First-principles data

| Formula | System | Method | Remark | net Bader charge of the reacting Cu atom at the TS [e] | net Bader charge of the reacting C atom at the TS [e] | net Bader charge of the reacting H atom at the TS [e] |
|---|---|---|---|---|---|---|
| bare Cu(111) slab | reaction HfCp(NMe2)3 → C11H22HfN3* + H* (by C-H scission; HfCp(NMe2)3 = (cyclopentadienyl)tris(dimethylamido)hafnium) at a full inhibitor layer of benzotriazole (bound by benzotriazole → C6H4N3* + ½ H2; 4.7 per nm²), less one molecule per cell,, in-plane cell area 1.48 nm² | r2SCAN+rVV10 | the inhibitors move aside, over an unknown barrier | 0.08 | 0.57 | -0.20 |